DFT results

With WC, we obtain for Ca3SbBrCl2 in P4/mmm (remark: doubtful: it includes the strain energy of another functional's geometry) an energy of mixing from Ca3SbBr3 and Ca3SbCl3 in the Pm-3m structure of 3.570 meV/atom.